Computed values

Stillinger-Weber (force field) gives HgZn4Te5 in I-4m2 (under +2.4% shear between [100] and [001]) (remark: without LO-TO splitting) a maximum zone-center phonon frequency (no LO-TO splitting) of 276 cm-1.
hybrid DFT (HSE06) predicts that GaAlB2N4 in Amm2 has a computed band gap of 4.42 eV.
PET-OMat-S (machine-learned potential) gives CuNi5B6 in Cm a bulk modulus B0 of 187 GPa.
DFT (PBEsol) predicts that Be2Ge2PBiAs2 in C2 has a heat of formation of -0.05 eV per atom.
DFT (PBEsol) gives HfZr3Pd2 in P4mm (at p = 2 GPa) a frequency of the lowest Γ-point optical mode (negative values denote imaginary frequencies) of 73.71 cm-1.
hybrid DFT (HSE06) gives La4NiAl3 in Pmm2 a mean density of states in a window of roughly ±0.2 eV centred on EF of 0.751 states/eV per atom.
DFT-LDA predicts that ZrPt4Sn in F-43m (remark: without LO-TO splitting) has a maximum zone-center phonon frequency (no LO-TO splitting) of 279 cm-1.
DFT (PBEsol) predicts that Ti3In in I4/mmm has a (ρλ)_ab of 11.10 10⁻¹⁶ Ω m², a product of resistivity and electron mean free path along the c direction of 38.80 10⁻¹⁶ Ω m² and an energy relative to the Pm-3m phase of -2.68 meV atom⁻¹.
DFT (r2SCAN) gives Pb4SSe2Te in R3m a heat of formation of -0.44 eV per atom.
SevenNet-0 (machine-learned potential) predicts that Cu3Te2 in P4mm has an average volume per atom of 19.8 Å^3/atom.
mBEEF gives BaRuP in P4/nmm an average volume per atom of 27.3 Å^3/atom.
DFT (r2SCAN) predicts that TcPd2PtO6 in Cmmm has a mean density of states in a window of roughly ±0.2 eV centred on EF of 0.571 states/eV per atom.
vdW-DF3-opt2 predicts that Sr2SBr2 in R-3m has a bulk modulus B0 of 21 GPa.
DFT (r2SCAN) predicts that Nb2Fe3Sn2 in R3m has an average volume per atom of 15.5 Å^3/atom.
DFT (PBEsol) gives Sr2Mn2OS2F2 in I4/mmm a GH of 38.95 GPa, an E_VRH of 98.94 GPa, a max. atomic spin moment ms of 3.764 μB, a Poisson's ratio νH in the Hill approximation of 0.270, a vL (polycrystal) of 5.179 km s⁻¹ and a polycrystalline transverse sound velocity of 2.906 km s⁻¹.
optB88-vdW gives β-MgAgSb in P4/nmm (+2.25% biaxial strain in the (100) plane, other dimensions held) a mean density of states in a window of roughly ±0.2 eV centred on EF of 0.163 states/eV per atom, an energy relative to the unstrained structure of 8.720 meV atom⁻¹ and an average in-plane normal stress (+ tensile, − compressive) of 2.632 GPa.
DFT (PBEsol) predicts that HgSiN2 in I-42d has a GH of 82.66 GPa, an E_VRH of 216.0 GPa, an elastic constant C11 of 276.3 GPa, an elastic constant C12 of 139.3 GPa and an elastic constant C13 of 150.3 GPa.
MACE-MPA-0 (machine-learned potential) gives La3ZnCdSn2 in Imm2 (remark: doubtful: the cell and its end members may not have kept one structure) a ΔE_mix vs. Immm La3Zn2Sn2 and Immm La3Cd2Sn2 of 0.280 meV atom⁻¹.
HSE06+D3(BJ) gives Zr3S5Se in R3 a heat of formation of -1.81 eV per atom.
DFT (PBEsol) gives MgY4Ga3 in P4/mmm a frequency of the lowest Γ-point optical mode (negative values denote imaginary frequencies) of 62.94 cm-1, a ρab (phonon-limited, 300 K) of 39.94 micro-ohm cm, a phonon-limited resistivity along the c axis at 300 K of 35.06 micro-ohm cm, an electron-phonon coupling strength λ of 0.314 and an electron mean free path at 300 K of 6.035 nm.
MACE-MPA-0 (machine-learned potential) gives Pd4CuAuSn4 in C2/m a bulk modulus B0 of 85 GPa.
PET-OMAD-S+D3(BJ) (machine-learned potential) predicts that BiSbSe2Te in Cm has a GH of 20.76 GPa, an E_VRH of 54.37 GPa, a maximum phonon frequency at Γ (simulation cell) of 175.8 cm-1, a ΔE_mix vs. R3m Sb2Se2Te and R3m Bi2Se2Te of -0.060 meV atom⁻¹ and a Poisson's ratio νH in the Hill approximation of 0.309.
hybrid DFT (HSE06) gives CuGa7 in Fm-3m a mean density of states in a window of roughly ±0.2 eV centred on EF of 0.267 states/eV per atom.
DFT (PBEsol) predicts that In2SbAlAs4 in R3m has a mean density of states in a window of roughly ±0.2 eV centred on EF of 0.142 states/eV per atom.